We ran r2SCAN+rVV10 on an antiparallel bilayer of PtS2 sliding from AbC AcB to AbC BaC stacking (at -4% biaxial strain, sites lettered from the bottom, anions in capitals) (remark: not checked against measurements) and found that its peak shear stress between the layers is 425 MPa, its C11 component of the monolayer's 2D stiffness tensor is 104.6 N/m and its C12 component of the monolayer's 2D stiffness tensor is 36.3 N/m.